When orthorhombic CuHf2LaP4 in Cmcm, orthorhombic is calculated with DFT-r2SCAN, the mean atoms-in-molecules (AIM) charge on La is 1.69 e, the mean atoms-in-molecules (AIM) charge on Hf is 1.94 e, the mean atoms-in-molecules (AIM) charge on Cu is 0.19 e and the mean atoms-in-molecules (AIM) charge on P is -1.44 e.
We ran DFT-r2SCAN on trigonal AgF6SrY in P-31c, trigonal and found that its mean atoms-in-molecules (AIM) charge on Ag is 0.77 e, its mean atoms-in-molecules (AIM) charge on Sr is 1.75 e, its mean atoms-in-molecules (AIM) charge on Y is 2.38 e and its mean atoms-in-molecules (AIM) charge on F is -0.82 e.
When rhombohedral Ag2Cl6HgRb2 in R-3m, rhombohedral is calculated with r2SCAN+rVV10, the basal-plane hole effective mass is 1.4 m_e and the m_h* (∥ c) is 7.2 m_e.
We ran r2SCAN+rVV10 on UScPo3 in Cmcm and found that its magnetization M is 0.60 Bohr magnetons per atom.